Computed values

* the reaction Mo(C6H6)2* → Mo(C6H6)* + C6H6* on Mo(110) precovered with 11.4 H per nm², 1.75 nm² cell: harmonic transition-state theory on optB88-vdW//rev-vdW-DF2 (remark: the same calculation in rev-vdW-DF2 missed its lab check on clean surfaces' barriers; any barrier to entering the layer is left out; DFT didn't follow the whole path; may be too fast, as any rise to the separated fragments isn't counted) common logarithm of the reaction probability per surface collision from the gas phase at 300 °C, layer blocking not included -0.3